| formula | case | functional | remark | result |
|---|---|---|---|---|
| amorphous SiO₂ surface with an OH density of 4.1 nm⁻² | RuO4 adsorbed on a full inhibitor layer of 2,2,6,6-tetramethyl-3,5-heptanedione (enol) (bound by Hthd + OH* → C11H19O2* + H2O; 1.4 per nm²), less one molecule per cell,, 1.45 nm² cell | transition-state theory on optB88-vdW//r2SCAN+rVV10 | not checked against measurements; one patch of a glass that a learned potential made; the slab has a lower form; with estimated vibrations | Arrhenius activation energy Ea,des for desorption of the intact molecule, T = 250 °C 0.53 eV; log10 k_des (k_des in s⁻¹) for desorption of the intact molecule at 150 °C 9.0; log10 k_des (k_des in s⁻¹) for desorption of the intact molecule at 250 °C 10.3; log10 k_des (k_des in s⁻¹) for desorption of the intact molecule at 350 °C 11.1 |
| clean tungsten (110) surface | dimethylbis(methylcyclopentadienyl)hafnium adsorbed on a full inhibitor layer of aniline (bound by aniline → C6H6N* + ½ H2; 2.0 per nm²), less one molecule per cell,, 1.48 nm² cell | transition-state theory on rev-vdW-DF2//r2SCAN+rVV10 | not checked against measurements; with estimated vibrations | Arrhenius activation energy Ea,des for desorption of the intact molecule, T = 250 °C 1.28 eV; log10 k_des (k_des in s⁻¹) for desorption of the intact molecule at 150 °C 4.9; log10 k_des (k_des in s⁻¹) for desorption of the intact molecule at 250 °C 7.8; log10 k_des (k_des in s⁻¹) for desorption of the intact molecule at 350 °C 9.8 |
| amorphous Si3N4 with 4.3 NH2 and 4.3 NH per nm² | RuO4 adsorbed on a full inhibitor layer of acetylacetone (enol) (bound by Hacac + NH2* → C5H7O2* + NH3; 3.4 per nm²), 1.16 nm² cell | transition-state theory on r2SCAN+rVV10 | not checked against measurements; one patch of a glass that a learned potential made; the slab has a lower form; with estimated vibrations | Arrhenius activation energy Ea,des for desorption of the intact molecule, T = 250 °C 0.38 eV; log10 of the pre-exponential factor for molecular desorption in s⁻¹ at 250 °C 15.4; log10 k_des (k_des in s⁻¹) for desorption of the intact molecule at 150 °C 10.9; log10 k_des (k_des in s⁻¹) for desorption of the intact molecule at 250 °C 11.8; log10 k_des (k_des in s⁻¹) for desorption of the intact molecule at 350 °C 12.4 |
| clean ruthenium (0001) surface | methoxo(methyl)bis(methylcyclopentadienyl)hafnium adsorbed on a full inhibitor layer of butanal (bound by butanal → C4H7O* + ½ H2; 3.8 per nm²), 1.57 nm² cell | transition-state theory on r2SCAN+rVV10 | not checked against measurements; with estimated vibrations | Arrhenius activation energy Ea,des for desorption of the intact molecule, T = 250 °C 0.73 eV; log10 of the pre-exponential factor for molecular desorption in s⁻¹ at 250 °C 18.8; log10 k_des (k_des in s⁻¹) for desorption of the intact molecule at 150 °C 10.0; log10 k_des (k_des in s⁻¹) for desorption of the intact molecule at 250 °C 11.7; log10 k_des (k_des in s⁻¹) for desorption of the intact molecule at 350 °C 12.8 |
| amorphous Al₂O₃ surface with an OH density of 7.2 nm⁻² | MoCl5 adsorbed on a full inhibitor layer of methanesulfonic acid (bound by MeSO3H + OH* → CH3SO3* + H2O; 3.6 per nm²), 1.11 nm² cell | transition-state theory on optB88-vdW//r2SCAN+rVV10 | not checked against measurements; one patch of a glass that a learned potential made; the slab has a lower form; with estimated vibrations | Arrhenius activation energy Ea,des for desorption of the intact molecule, T = 400 °C 1.05 eV; log10 k_des (k_des in s⁻¹) for desorption of the intact molecule at 250 °C 9.3; log10 k_des (k_des in s⁻¹) for desorption of the intact molecule at 400 °C 11.5; log10 k_des (k_des in s⁻¹) for desorption of the intact molecule at 550 °C 13.0 |